At the r²SCAN level, tetragonal V₂B (vanadium boride) (I4/mcm, no. 140) shows an average partial charge on vanadium by Bader partitioning of 0.71 e and an average partial charge on boron by Bader partitioning of -1.43 e.
At the r²SCAN level, tetragonal La₂MgPt₄Sb₃ (lanthanum magnesium platinum antimonide) (P4̄m2, no. 115) shows an average partial charge on lanthanum by Bader partitioning of 1.63 e, an average partial charge on magnesium by Bader partitioning of 1.56 e, an average partial charge on platinum by Bader partitioning of -1.36 e and an average partial charge on antimony by Bader partitioning of 0.21 e.
According to r²SCAN, monoclinic FrHgF₄ (francium mercury fluoride) (C2/c, no. 15) has an average partial charge on francium by Bader partitioning of 0.96 e, an average partial charge on mercury by Bader partitioning of 1.60 e and an average partial charge on fluorine by Bader partitioning of -0.64 e.
At the r2SCAN+rVV10 level, BaSnI4 (C2/m) shows an average partial charge on barium by Bader partitioning of 1.49 e, an average partial charge on tin by Bader partitioning of 0.98 e and an average partial charge on iodine by Bader partitioning of -0.62 e.
At the r²SCAN level, monoclinic Na₂TiSe₃ (sodium titanium selenide) (C2/m, no. 12) shows an average partial charge on sodium by Bader partitioning of 0.85 e, an average partial charge on titanium by Bader partitioning of 1.79 e and an average partial charge on selenium by Bader partitioning of -1.16 e.
At the r²SCAN level, triclinic BaAu₆Ge₄ (barium gold germanide) (P1, no. 1) shows an average partial charge on barium by Bader partitioning of 1.39 e, an average partial charge on gold by Bader partitioning of -0.52 e and an average partial charge on germanium by Bader partitioning of 0.43 e.
According to r²SCAN, Sr8Ni (Fm-3m) has an average partial charge on strontium by Bader partitioning of 0.36 e and an average partial charge on nickel by Bader partitioning of -2.89 e.
According to r²SCAN, tetragonal Sr₃Nb₂O₇ (strontium niobium oxide) (I4/mmm, no. 139) has an average partial charge on strontium by Bader partitioning of 1.60 e, an average partial charge on niobium by Bader partitioning of 2.47 e and an average partial charge on oxygen by Bader partitioning of -1.39 e.
At the r2SCAN+rVV10 level, Sr2In2Bi3 (C2/m) shows an average partial charge on strontium by Bader partitioning of 1.40 e, an average partial charge on indium by Bader partitioning of 0.16 e and an average partial charge on bismuth by Bader partitioning of -1.04 e.
At the r²SCAN level, tetragonal HfCuAu intermetallic (P4/mmm, no. 123) shows an average partial charge on hafnium by Bader partitioning of 1.65 e, an average partial charge on copper by Bader partitioning of -0.46 e and an average partial charge on gold by Bader partitioning of -1.18 e.
At the r2SCAN+rVV10 level, monoclinic CsK₂In₃Br₆ (cesium potassium indium bromide) (C2/m, no. 12) shows an average partial charge on cesium by Bader partitioning of 0.81 e, an average partial charge on potassium by Bader partitioning of 0.84 e, an average partial charge on indium by Bader partitioning of 0.70 e and an average partial charge on bromine by Bader partitioning of -0.76 e.
According to r2SCAN+rVV10, monoclinic K₂ScUTe₄ (potassium scandium uranium telluride) (P2/m, no. 10) has an average partial charge on potassium by Bader partitioning of 0.79 e, an average partial charge on scandium by Bader partitioning of 1.72 e, an average partial charge on uranium by Bader partitioning of 1.70 e and an average partial charge on tellurium by Bader partitioning of -1.25 e.
According to r²SCAN, tetragonal TbRu₂P₂ (terbium ruthenium phosphide) (I4/mmm, no. 139) has an average partial charge on terbium by Bader partitioning of 1.65 e, an average partial charge on ruthenium by Bader partitioning of -0.31 e and an average partial charge on phosphorus by Bader partitioning of -0.52 e.
At the r²SCAN level, rhombohedral Na₃Ho₃HfS₈ (sodium holmium hafnium sulfide) (R3̄m, no. 166) shows an average partial charge on sodium by Bader partitioning of 0.87 e, an average partial charge on holmium by Bader partitioning of 1.97 e, an average partial charge on hafnium by Bader partitioning of 2.29 e and an average partial charge on sulfur by Bader partitioning of -1.35 e.
At the r²SCAN level, cubic ZrFeZn₄ intermetallic (F4̄3m, no. 216) shows an average partial charge on zirconium by Bader partitioning of 1.40 e, an average partial charge on iron by Bader partitioning of -0.07 e and an average partial charge on zinc by Bader partitioning of -0.33 e.
At the r²SCAN level, tetragonal Al₂Ir₂CoHf₂Mg (P4̄m2, no. 115) shows an average partial charge on magnesium by Bader partitioning of 1.55 e, an average partial charge on hafnium by Bader partitioning of 1.51 e, an average partial charge on cobalt by Bader partitioning of -0.52 e, an average partial charge on iridium by Bader partitioning of -3.50 e and an average partial charge on aluminum by Bader partitioning of 1.47 e.